Computed values

amorphous La-Ta-Hf-O (cation ratio La:Ta:Hf = 85:9:6)
functional: r2SCAN+rVV10
remark: a learned potential made the glass
harmonic heat capacity (100 K): 0.164 J/(g K)
harmonic heat capacity (150 K): 0.229 J/(g K)
harmonic heat capacity (200 K): 0.273 J/(g K)
harmonic heat capacity (250 K): 0.302 J/(g K)
harmonic heat capacity (300 K): 0.321 J/(g K)
harmonic heat capacity (400 K): 0.344 J/(g K)

amorphous hafnium zirconium lutetium titanium oxide (Hf₀.₅₁Zr₀.₂₉Lu₀.₁₂Ti₀.₀₈O₁.₉₄)
functional: r2SCAN+rVV10
remark: a learned potential made the glass
harmonic heat capacity (100 K): 0.131 J/(g K)
harmonic heat capacity (150 K): 0.199 J/(g K)
harmonic heat capacity (200 K): 0.253 J/(g K)
harmonic heat capacity (250 K): 0.293 J/(g K)
harmonic heat capacity (300 K): 0.322 J/(g K)
harmonic heat capacity (400 K): 0.359 J/(g K)

amorphous Ti-doped SiO₂ (20 cation % Ti)
functional: r2SCAN+rVV10
remark: a learned potential made the glass; the cells have voids
harmonic heat capacity (100 K): 0.264 J/(g K)
harmonic heat capacity (150 K): 0.409 J/(g K)
harmonic heat capacity (200 K): 0.531 J/(g K)
harmonic heat capacity (250 K): 0.632 J/(g K)
harmonic heat capacity (300 K): 0.717 J/(g K)
harmonic heat capacity (400 K): 0.844 J/(g K)

amorphous Si61Li25B14 oxide
functional: r2SCAN+rVV10
remark: a learned potential made the glass
harmonic heat capacity (100 K): 0.300 J/(g K)
harmonic heat capacity (150 K): 0.473 J/(g K)
harmonic heat capacity (200 K): 0.620 J/(g K)
harmonic heat capacity (250 K): 0.742 J/(g K)
harmonic heat capacity (300 K): 0.844 J/(g K)
harmonic heat capacity (400 K): 0.999 J/(g K)